Calculated properties

Within HSE, ordered InP0.5Sb0.5 [I-42d] is found to have a lattice constant a of 6.229 Å, a lattice constant c of 12.36 Å, a density of 5.295 g/cm³, a mean distance to the nearest neighbour of 2.636 Å and a shortest distance between two atoms of 2.576 Å.

Fe7Co5Ni2 [P4/mmm] was studied in r²SCAN (remark: doubtful), where its lattice constant a equals 2.832 Å and its lattice constant c equals 19.99 Å.

Within HSE, N incorporated on the O sublattice (site 1 of 2) in NaBaBO3 [C2/m] (1 in every 24 substituted) is found to have a lattice constant a of 9.579 Å, a lattice constant b of 5.564 Å, a lattice constant c of 6.228 Å, a mean distance from the doped site to its nearest neighbour of 1.436 Å and a change in volume per atom of 0.652 %.

Within r²SCAN, vanadium incorporated on the Hf sublattice in BaHfS3 [Cmmm] (1 in every 6 substituted) is found to have a lattice constant a of 6.919 Å, a lattice constant b of 14.49 Å, a lattice constant c of 4.892 Å, a mean distance from the doped site to its 6 nearest neighbours of 2.420 Å and a change in volume per atom of -2.037 %.

Cr incorporated on the Fe sublattice in FeZrBr6 [C2/m] (1 in every 4 substituted) was studied in rVV10, where its lattice constant a equals 6.586 Å, its lattice constant b equals 11.42 Å, its lattice constant c equals 6.270 Å, its mean distance from the doped site to its 6 nearest neighbours equals 2.551 Å and its change in volume per atom equals 0.225 %.

wurtz-stannite Cu2CdSiSe4 was studied in r²SCAN, where its lattice constant a equals 8.016 Å, its lattice constant b equals 6.810 Å and its lattice constant c equals 6.569 Å.

Rh12Bi6Te17Se [P1] was studied in r²SCAN, where its lattice constant a equals 9.663 Å, its lattice constant b equals 9.665 Å and its lattice constant c equals 9.674 Å.

Within r²SCAN, ordered ZnS0.5Se0.5 [Pm] is found to have a lattice constant a of 6.770 Å, a lattice constant b of 3.909 Å and a lattice constant c of 9.566 Å.

Mn substituting for Ga in Ti2GaC MAX phase [P63/mmc] (1 in 8) was studied in r²SCAN, where its lattice constant a equals 3.059 Å, its lattice constant c equals 13.49 Å, its mean distance from the doped site to its 12 nearest neighbours equals 2.961 Å and its change in volume per atom equals 0.395 %.

A substitutional W dopant in fcc Ni (3.7% W-doped) was studied in GGA-PBEsol, where its lattice constant a equals 3.482 Å, its mean distance from the doped site to its 12 nearest neighbours equals 2.471 Å and its change in volume per atom equals 1.687 %.

Bi incorporated on the Sb sublattice (next to 4 Al) in InAl3P2Sb2 [R3m] (1 in every 8 substituted) was studied in r²SCAN, where its lattice constant a equals 4.205 Å, its lattice constant c equals 41.14 Å, its mean distance from the doped site to its 4 nearest neighbours equals 2.675 Å and its change in volume per atom equals 0.534 %.

F substituting for O (site 1 of 3) in CdO [R3m] (1 in 12) was studied in r²SCAN, where its lattice constant a equals 3.633 Å, its lattice constant c equals 26.05 Å, its mean distance from the doped site to its 4 nearest neighbours equals 2.354 Å and its change in volume per atom equals 1.527 %.

Within r²SCAN, Hf incorporated on the Zr sublattice (14-fold site) in Zr3AlN [Cmcm] (5.56% Hf-doped) is found to have a lattice constant a of 3.368 Å, a lattice constant b of 11.54 Å, a lattice constant c of 8.974 Å, a mean distance from the doped site to its 2 nearest neighbours of 2.277 Å and a change in volume per atom of -0.321 %.

Ca incorporated on the Mg sublattice in MgMoF5 [C2/c] (1 in every 4 substituted) was studied in r²SCAN (remark: not the ground state), where its lattice constant a equals 8.818 Å, its lattice constant b equals 6.492 Å, its lattice constant c equals 7.619 Å, its mean distance from the doped site to its 5 nearest neighbours equals 2.240 Å and its change in volume per atom equals 5.045 %.

Within r²SCAN, Ca incorporated on the Ba sublattice (17-fold site) in Ba3Ag8Ga3 [P-1] (1 in every 6 substituted) is found to have a lattice constant a of 4.755 Å, a lattice constant b of 8.798 Å, a lattice constant c of 8.824 Å, a mean distance from the doped site to its 17 nearest neighbours of 3.419 Å and a change in volume per atom of -3.057 %.

Within r²SCAN, Co7Al [Fm-3m] is found to have a lattice constant a of 7.086 Å.

VNi5In [P4/mmm] was studied in r²SCAN, where its lattice constant a equals 3.516 Å and its lattice constant c equals 7.331 Å.

NiSe2O5 [C2/c] was studied in r²SCAN, where its lattice constant a equals 7.919 Å, its lattice constant b equals 10.47 Å and its lattice constant c equals 5.711 Å.

Ta incorporated on the Zr sublattice in ZrZn3 [Pm-3m] (1 in every 8 substituted) was studied in r²SCAN, where its lattice constant a equals 4.015 Å, its mean distance from the doped site to its 12 nearest neighbours equals 2.791 Å and its change in volume per atom equals -1.458 %.

Within r²SCAN, Mn incorporated on the Pd sublattice in PdAl2 [Fm-3m] (1 in every 16 substituted) is found to have a lattice constant a of 5.906 Å, a mean distance from the doped site to its 8 nearest neighbours of 2.573 Å and a change in volume per atom of 0.205 %.

Co incorporated on the Si sublattice in TaSi2 [P3212] (1 in every 18 substituted) was studied in r²SCAN, where its lattice constant a equals 4.771 Å, its lattice constant c equals 6.587 Å, its mean distance from the doped site to its 14 nearest neighbours equals 2.817 Å and its change in volume per atom equals 0.073 %.

MgSc4ZnO8 [R3m] was studied in r²SCAN, where its lattice constant a equals 6.203 Å and its lattice constant c equals 14.88 Å.

Ba2HgO2Br2 [C2/m] was studied in HSE, where its lattice constant a equals 12.19 Å, its lattice constant b equals 4.296 Å, its lattice constant c equals 8.415 Å, its density equals 5.904 g/cm³, its mean distance to the nearest neighbour equals 2.577 Å and its β of the conventional cell equals 121.6 °.

Within r²SCAN, Sr incorporated on the Ca sublattice in CaCu2O4 [I41/a] (1 in every 4 substituted) is found to have a lattice constant a of 5.774 Å, a lattice constant c of 9.449 Å, a mean distance from the doped site to its 8 nearest neighbours of 2.538 Å and a change in volume per atom of 2.283 %.